(001)-oriented TiCoP surface (space group Pnma), film thickness 13.5 Å; OFR2; D(E) averaged from about 0.2 eV below to about 0.2 eV above EF 0.672 states/eV per atom
(11-20)-oriented MgNi4P2 surface (space group R-3m), film thickness 5.6 Å; SOGGA; D(E) averaged from about 0.2 eV below to about 0.2 eV above EF 0.595 states/eV per atom
(001)-oriented PdNi2P surface (space group Cmcm), film thickness 9.7 Å; r2SCAN; D(E) averaged from about 0.2 eV below to about 0.2 eV above EF 0.549 states/eV per atom
ScGe, thin film exposing the (001) face, thickness ≈ 10 Å; r2SCAN; D(E) averaged from about 0.2 eV below to about 0.2 eV above EF 0.718 states/eV per atom
Cr6Rh5Pt (space group Immm), (001) surface, 11.2 Å film; PBEsol (remark: doubtful); D(E) averaged from about 0.2 eV below to about 0.2 eV above EF 1.204 states/eV per atom; degree of spin polarisation around EF 14.93 %
CaMg5La2 (space group I4/mmm), (100) surface, 5.0 Å film; HSE06 (remark: doubtful: the cells may differ in a second way, such as a distortion that only some of them made, so their differences needn't come from the stated change); D(E) averaged from about 0.2 eV below to about 0.2 eV above EF 0.624 states/eV per atom
Sb2CrS6 (space group C2/m), 2D sheet, layer count 1; r2SCAN+rVV10; D(E) averaged from about 0.2 eV below to about 0.2 eV above EF 0.383 states/eV per atom; degree of spin polarisation around EF -21.69 %; maximum atom-resolved spin moment 2.741 Bohr magnetons
(100)-oriented Np surface (space group P4/nmm), film thickness 9.1 Å; r2SCAN+SOC; D(E) averaged from about 0.2 eV below to about 0.2 eV above EF 2.706 states/eV per atom
Mg5AgSn4 (space group P4/mmm); PBEsol; D(E) averaged from about 0.2 eV below to about 0.2 eV above EF 0.386 states/eV per atom
Nb3Pd (space group Cmmm), (010) surface, 6.6 Å film; PBEsol; D(E) averaged from about 0.2 eV below to about 0.2 eV above EF 1.024 states/eV per atom
(100)-oriented FePd6Zn5 surface (space group C2/m), film thickness 13.0 Å; HISS; D(E) averaged from about 0.2 eV below to about 0.2 eV above EF 0.213 states/eV per atom; degree of spin polarisation around EF 1.42 %; maximum atom-resolved spin moment 3.640 Bohr magnetons
Ba2Sr7 (space group P-3m1), (10-10) surface, 11.6 Å film; HSE06; D(E) averaged from about 0.2 eV below to about 0.2 eV above EF 1.390 states/eV per atom